| Crystal | Case | Method | Remark | ΔE with bulk hexagonal (P-3m1) and free H₂O at 0 K as references [meV per cation] |
|---|---|---|---|---|
| free-standing (10-10) film of 4 cation layers cut from hexagonal (P-3m1) La₂O₃ | 2×1 slab supercell, top and bottom each binding 2 H₂O per 48 Å² cell, (hkl) in the 3.9 × 3.9 × 6.1 Å setting | one-shot HSE06 on r2SCAN+rVV10 orbitals and geometries | not checked against measurements | -23.9 |